Compound; Symmetry; System; Theory; Remark; Result; experiment
Ho2O3; P-3m1; -; HSEsol; not the ground state; theoretical VBM–CBM gap 5.5 eV; Ho2O3 (Ia-3): band gap 5.3 eV
NbSn2S5Se; P1, No. 1; indium-for-tin substitution (In(Sn)) (next to 6 S), 1-in-8 replacement; vdW-DF3-opt2; -; electronic density of states near the Fermi level (within about 0.4 eV) 0.239 states/eV per atom; -